First-principles data

With HSEsol, we obtain for the rubidium oxide RbO8 (space group P4/mmm) a density of states within about 0.4 eV of the Fermi level of 0.292 states/eV per atom.

Calculations on Mn_Ti (site 3 of 4) in WTi2C2Si (space group P3m1) (1 out of 16) with HSE06 hybrid DFT (remark: doubtful: the cells may differ in a second way, such as a distortion that only some of them made, so their differences needn't come from the stated change) yield a density of states within about 0.4 eV of the Fermi level of 0.288 states/eV per atom.

Calculations on Sc5GeSe5 (space group P-1) with HSEsol yield a density of states within about 0.4 eV of the Fermi level of 0.201 states/eV per atom.

With r2SCAN meta-GGA, we obtain for In4AlN3P2 (space group R3m) a density of states within about 0.4 eV of the Fermi level of 0.072 states/eV per atom.